DFT results

Q: What does DFT-LDA give for Ti_Hf in orthorhombic HfZrC (space group Pmn21, No. 31) (1 out of 8)?
A: The density of states within about 0.4 eV of the Fermi energy is 0.666 states/eV per atom.

Task: estimate the GGA-PBEsol result for Au_Pt (6-fold site) in jacutingaite (Pt2HgSe3) (25% Au substitution).
Answer: density of states within about 0.4 eV of the Fermi energy 0.285 states/eV per atom

Task: estimate the GGA-PBEsol result for tetragonal Fe4SbAs (space group P4mm, No. 99).
Answer: density of states within about 0.4 eV of the Fermi energy 1.007 states/eV per atom, spin polarisation of the electronic states near the Fermi level -37.60 % and maximum local spin moment 2.483 μ_B

Q: What does GGA-PBEsol give for vanadium substituting for Nb in orthorhombic Ta2NbSi6 (space group C222, No. 21) (1 out of 4)?
A: The density of states within about 0.4 eV of the Fermi energy is 0.326 states/eV per atom.

Q: What does GGA-PBE give for MoSi (space group P213) (remark: doubtful: the average over energy may be far from the value at the Fermi level itself, and can even change the other way)?
A: The density of states within about 0.4 eV of the Fermi energy is 0.662 states/eV per atom.

Task: estimate the SCAN result for Na (space group Im-3m).
Answer: density of states within about 0.4 eV of the Fermi energy 0.465 states/eV per atom

Q: What does GGA-PBEsol give for ZrVC2 (space group P4/mmm) (under +1.5% of biaxial strain in the (001) plane)?
A: The density of states within about 0.4 eV of the Fermi energy is 0.455 states/eV per atom.

Q: What does SCAN give for triclinic Si5C3 (space group P1, No. 1)?
A: The density of states within about 0.4 eV of the Fermi energy is 0.099 states/eV per atom.

Q: What does r²SCAN give for V_Sn^0 in trigonal GeSi2C2Sn (space group P3m1, No. 156) (supercell of 24 atoms)?
A: The density of states within about 0.4 eV of the Fermi energy is 0.223 states/eV per atom.

Task: estimate the DFT-LDA result for In substituting for Si in C54 TiSi2 (space group Fddd) (under +2.4% of biaxial strain in the (001) plane, 1 in 24).
Answer: density of states within about 0.4 eV of the Fermi energy 0.400 states/eV per atom

Q: What does GGA-PBE give for Mn_Co (6-fold site) in spinel cobalt(II,III) sulfide (8.33% Mn substitution) (remark: doubtful)?
A: The density of states within about 0.4 eV of the Fermi energy is 0.660 states/eV per atom, the spin polarisation of the electronic states near the Fermi level is 4.73 %, the total spin magnetic moment of the cell is 1.091 μ_B and the maximum local spin moment is 2.631 μ_B.

Task: estimate the r²SCAN result for Ag_Au in fluorite-type AuIn2 (25% Ag substitution).
Answer: density of states within about 0.4 eV of the Fermi energy 0.315 states/eV per atom